DFT results

Crystal; Symmetry; Case; Method; Remark; Result
amorphous In-Ga-Zn oxide (In:Ga:Zn = 1:3:6); -; "Ga atom (bonded to 4 O; 2.91 Å from the defect) at interstitial H (charge +1; as a hydroxyl; nearest metals Ga at 2.3 Å, Zn at 2.5 Å, In at 2.6 Å, In at 2.9 Å and Ga at 2.9 Å)"; DFT-r2SCAN; "such values missed their lab check; a learned potential made the glass"; "gallium-71 quadrupolar coupling C_Q -21.8 MHz; quadrupolar asymmetry parameter η_Q 0.89"
layered hexagonal GaN alloyed with Y (33.3% of the cation sublattice), flat layers imposed; -; clamped to the wurtzite phase's (0001) plane at 0% biaxial strain, one quasi-random Ga32Y16N48 cell; HSE06 on r2SCAN+rVV10 geometries; not checked against measurements; ΔE vs. wurtzite film 326.8 meV per formula unit
vacancy of S in free-standing monolayer PdS2 (pentagonal); -; -; r2SCAN+rVV10; not checked against measurements; "neutral defect formation energy (α-sulfur reference) 2.12 eV; neutral-state formation energy at the S-rich chemical potential limit 2.12 eV; neutral-state formation energy at the Pd-rich chemical potential limit 1.79 eV"
gas-phase reaction Hf(NH2)3(NMe2) → Hf(NH2)3 + NMe2; -; -; a collision-limit estimate on CCSD(T)//PBE0-D3(BJ); "not checked against measurements; a structure keeps a stray imaginary mode"; "log10 of an upper bound on the high-pressure rate constant in s⁻¹ at 200 °C -24.2; log10 of an upper bound on the high-pressure rate constant in s⁻¹ at 300 °C -16.7; log10 of an upper bound on the high-pressure rate constant in s⁻¹ at 400 °C -11.4"
Sb-doped Ge (Fd-3m, 8.1×10²⁰ cm⁻³, 1.85 at.% substitutional Sb); -; periodic array of neutral dopants, at the undoped r2SCAN lattice, no spin-orbit coupling, conduction band edge taken at L; LAK on r2SCAN geometries; "not checked against measurements; the sampled k-points may miss some valleys"; E_F − E_CBM 0.390 eV
a-InGaZnO4 (6.9 OH/nm²); -; intact adsorbed BCl3, coverage 0.86 per nm²; r2SCAN on r2SCAN+rVV10 geometries; "one small patch, and a learned potential made the glass; the surface is metastable, as it has a lower form; a bond of the surface opens"; ΔVL on adsorption with respect to the adsorbate-free substrate 0.48 eV
buckhornite (AuBiPb2Te2S3); -; r2SCAN structure, axes a < c < b; DFT-PBEsol; without dispersion, so weakly bound layers or chains may lie too far apart; average Fermi velocity 8.42 ×10⁵ m/s
amorphous In-Ga-Zn oxide (In:Ga:Zn = 1:1:2); -; "Zn atom (bonded to 4 O; 3.05 Å from the defect) at interstitial H (charge +1; as a hydroxyl; nearest metals Zn at 2.2 Å, Zn at 2.5 Å, Zn at 2.5 Å, In at 2.7 Å and Zn at 3.1 Å)"; LAK on r2SCAN geometries; "such values missed their lab check; a learned potential made the glass; the sign means little, as η is near 1"; ⁶⁷Zn quadrupole coupling C_Q (eQV_zz/h) 15.7 MHz
fully oxygen-covered TiN(111), with the O adatoms extending the N sublattice and a third of them carrying H; -; "N atom (in C7H18NSi, which has no bond to the surface; bonded to H, 2 C and Si; donating an H bond to O) of reacted trimethyl(pyrrolidino)silane (turned into C7H18NSi (with H from the slab, with no bond to the surface)), coverage 1.08 per nm²"; r2SCAN on r2SCAN+rVV10 geometries; "an idealized termination; other products may be lower"; Bader charge on N in the ground state -1.42 e
a free-standing (110) film of 6 cation layers cut from tetragonal (P42/nmc) Hf0.5Zr0.5O2; -; indexed on a 3.6 × 3.6 × 5.2 Å cell, Hf and Zr in alternate planes, in-plane lattice relaxed, with areas as cut, bare; r2SCAN+rVV10; "the same calculation in HSE06 missed its lab check; the k-mesh can miss a band edge"; IE from the bulk valence band edge (two-face mean) 8.27 eV
WC-type ruthenium monoboride; -; -; r2SCAN+rVV10//rev-vdW-DF2; not checked against measurements; enthalpy of formation at 298 K (harmonic approximation) -0.367 eV atom⁻¹
In-Ga-Zn oxide (amorphous, 5:1:6 metal atomic ratio); -; O atom (neighbours Zn at 1.90 Å (which has 4 O), In at 2.04 Å (6 O), Zn at 2.12 Å (4 O), In at 2.24 Å (6 O)), defect-free, quenched sample 4, 1 eV broadening, energy scale calibrated to ZnO's measured peak; LAK with a full core hole on r2SCAN geometries; "such values missed their lab check; a learned potential made the glass"; "O K-edge absorption threshold (taken at a cross-section of 0.25 Mb) 531.68 eV; O K-edge XAS centroid (528–548 eV) 538.44 eV; E_peak (O K-edge XAS, peak 1 of 3) 533.9 eV; absorption peak position E_peak at the O K edge (peak 2 of 3) 538.5 eV; position of the 3rd of 3 oxygen K-edge X-ray absorption peaks 544.2 eV"
2×1-reconstructed Si0.5Ge0.5(100) surface, one H per dimer atom; -; "etch step (*Ge)2Ge(OH)2 + H2O(g) + H2O(g) → (*Ge)Ge(OH)3 + *GeH + H2O(g) (H2O breaking the Ge-Ge back bond, with a second H2O as the proton's relay; once the site has reacted with 1 H2O), 1.22 nm² cell"; transition-state theory on HSE06-D3(BJ)//r2SCAN+rVV10; "r2SCAN+rVV10 missed its lab check on barriers; a lower path may exist; one random arrangement of the alloy"; "log10 of the rate constant (s⁻¹) from the adsorbed state at 25 °C -25.9; log10 of the rate constant (s⁻¹) from the adsorbed state at 250 °C -9.6; log10 of the rate constant (s⁻¹) from the adsorbed state at 600 °C -0.9"
isolated Ar⁰–Bi⁰ atom pair; -; lowest electronic state found, head-on collision, by centre-of-mass energy; scalar-relativistic r2SCAN; not checked against measurements; "classical turning point at 300 eV 0.892 angstrom; classical turning point at 1000 eV 0.638 angstrom; classical turning point at 3000 eV 0.4446 angstrom"
amorphous In-Ga-Zn oxide (In:Ga:Zn = 1:4:1); -; "Ga atom (neighbours O at 1.89, 1.94, 1.94 and 2.20 Å; H at 1.57 Å; nearest metal Ga at 2.86 Å; 1.57 Å from the defect) at an O vacancy holding two H (charge 0; as two H on metals; the missing O was bonded to 1 In and 2 Ga; nearest metals Ga at 2.1 Å, Ga at 2.4 Å, In at 2.5 Å, Ga at 2.9 Å and Ga at 3.3 Å)"; DFT-r2SCAN; "such values missed their lab check; a learned potential made the glass"; "gallium-71 quadrupolar coupling C_Q 24.5 MHz; quadrupolar asymmetry parameter η_Q 0.29"
vanadium disilicide (VSi2); P6222; interstitial P; DFT-PBEsol; not checked against measurements; "relative formation energy of P (most stable site = 0) under extreme V-rich conditions, at which a native defect forms at no energy cost 5.03 eV; relative formation energy of P (most stable site = 0) under extreme Si-rich conditions, at which a native defect forms at no energy cost 3.26 eV; ΔE_f relative to the most stable P site (midpoint chemical potentials) 4.14 eV"